When the aqueous cleavage of the Si-O bond of Si(OH)2-O in the ring Si(OH)2O(SiH2O) (a cluster model of strained SiO2) by F⁻ with NH4⁺ (associative reaction path, 1 M etchant as a preformed complex, 3 added explicit waters) is calculated with ωB97M-V/SMD//B3LYP-D4 (remark: this method missed its lab check; the change with temperature is unreliable), the Gibbs energy of activation at 80 °C taken as the largest increase from the reactants or any preceding minimum is 29.9 kJ mol⁻¹ and the log₁₀(k_TST/s⁻¹) per bond (80 °C, [preassociated etchant] = 1 M) is 8.4.
We ran r²SCAN on a Si dangling bond (backed by three Si, a centre of the Pb family) with added NH2 near the interface of SiO2 layer on Si0.75Ge0.25(110) strained to match silicon in-plane (d_int = 0.8 Å (in Si0.75Ge0.25, from interface #2)) (remark: one site in one model; the site was built around H, so may be tight; a lower structure may be missing; its depth differs with its charge; not checked against measurements) and found that its binding energy of NH2 at the defect relative to a free NH2 radical (positive if bound), same charge 0 before and after is 3.28 eV, its ΔE_b (positive if bound) relative to a free NH2 radical for E_F = E_VBM(Si0.75Ge0.25) is 3.28 eV, its binding energy (positive if bound) relative to a free NH2 radical, Fermi level at mid-gap of Si0.75Ge0.25 is 3.28 eV and its binding energy of NH2 (positive for bound) referenced to the free NH2 radical, E_F at the conduction-band minimum of Si0.75Ge0.25 is 3.28 eV.
When PH adsorbed on Al/Cu-terminated θ-CuAl2(101) is calculated with RPBE//rev-vdW-DF2 (remark: the same calculation in rev-vdW-DF2 missed its lab check), the formation energy w.r.t. PH3(g) + H2(g) is -0.39 eV.
We ran rev-vdW-DF2 on the reaction Al(N(CH3)2)2(iPr-amd)* → Al(N(CH3)2)(iPr-amd)* + N(CH3)2* on Al/Cu-terminated η2-CuAl(001) (axes b < c < a) (iPr-amd: N,N'-diisopropylacetamidinate) (remark: this method missed its lab check) and found that its energy barrier for the surface reaction from the adsorbed initial state is 0.43 eV and its transition-state energy referenced to the vapor-phase reactant is -2.15 eV.
We ran PBEsol ΔSCF on r2SCAN+rVV10 geometries on a surface Ge atom (bonded to 3 Ge, and to N of the adsorbate; 0.6 Å below the adsorbate-free surface's top heavy atom; one of 2 alike) beside intact adsorbed Zr(NMe2)4 on bare Ge(100), with buckled dimers (p(2×2)) (coverage 0.78 per nm²) (remark: its lab check passed, but had no case like this; a 3p hole stands in for the 3d one) and found that its Ge 3d5/2 binding energy (referenced to the vacuum level of the adsorbate-free surface, calibrated to one measured line) is 34.00 eV and its XPS chemical shift of Ge 3d5/2 from the substrate component is 0.18 eV.
We ran r2SCAN on HSE06 geometries on Au on Ga's site in zinc-blende GaP (F-43m) (charge +1, spin 3/2, about Td symmetry) (remark: the ground state is unsure) and found that its total spin population on the Au atoms is 0.47 electrons, its total spin population on the Ga atoms is 0.28 electrons and its total spin population on the P atoms is 2.25 electrons.
When P-site Sb in the core of the 30° P-core Shockley partial in indium(III) phosphide (F-43m) (Burgers vector 1/6⟨112⟩, line along ⟨110⟩, glide plane (111), core structure: glide set, with its core atoms paired along the line, one defect per 16.7 Å of line) is calculated with HSE06 on r2SCAN geometries (remark: the same calculation in r2SCAN missed its lab check in Si), the defect–dislocation interaction energy, attraction counted as positive, Fermi energy 0.55 eV above the valence band edge is 0.27 eV and the defect–dislocation interaction energy, attraction counted as positive, Fermi energy 1.29 eV above the valence band edge is 0.31 eV.
When wurtzite GaN alloyed with Ca and Sn at 16.7% and 16.7% of the cation sites, respectively (0 GPa, one Ga32Ca8Sn8N48 quasirandom supercell, lowest of the unconstrained ferroelectric switching paths found, 48 formula units) is calculated with r2SCAN+rVV10 (remark: not checked against measurements), the energy barrier for polarization reversal is 80.5 meV per formula unit.